Computed values

Calculations on an O atom (bonded to 2 Ga and 1 Zn; 3.68 Å from the defect) at an O vacancy (charge +2; the missing O was bonded to 1 Ga and 2 Zn; nearest metals Zn at 1.9 Å, Ga at 2.1 Å, Zn at 2.6 Å, Zn at 2.8 Å and Zn at 3.3 Å) in amorphous InGaZnO4 with DFT-r2SCAN (remark: not checked against measurements; a learned potential made the glass; without the cell's charged background, about 0.2 eV higher per unit of positive charge; with the core hole its sign may differ) yield an initial-state O 1s binding-energy shift (relative to its element's mean in the defect-free film) of 0.11 eV and an initial-state O 1s binding-energy shift (relative to the same atom without the defect) of 0.09 eV.